First-principles data

At the MPB, on r2SCAN+rVV10 with the gap of HSE06 level, Cu2Au2TiS4 (#132) shows a least pitch of two waveguides at 1310 nm of 1253 nm.